Within PET-OMat-S (machine-learned potential), a neutral vacancy on the S sublattice (VS) (site 3 of 3) in Cd6 S7 Zn1 in No. 146 (28-atom supercell, referenced to the pure elements) is found to have a formation energy of 2.69 eV.